Calculated properties

With GGA-PBEsol, we obtain for neutral H at an interstitial site in Al₈Fe₄Tb (space group I4/mmm) (26-atom supercell, elemental reference states) a defect formation energy of -0.26 eV. Calculations on a neutral Cr vacancy defect (site 1 of 4) in GaCr₈Ta₃ (space group P3m1) (36-atom supercell, elemental reference states) with GGA-PBEsol yield a defect formation energy of 3.09 eV.